Calculations on a (10-10) slab of trigonal MgBe$_2$C$_3$N$_6$ (P-3c1) with r2SCAN meta-GGA yield an ionization potential of 6.98 eV.